First-principles data

Q: What does DFT-HSE06 give for the (001) face of CsAlSe$_2$ in C2/c (11.1 Å slab)?
A: The mean distance to the nearest neighbour is 2.675 Å, the distance between the film's outermost nuclei is 10.13 Å and the shortest distance between two atoms is 2.213 Å.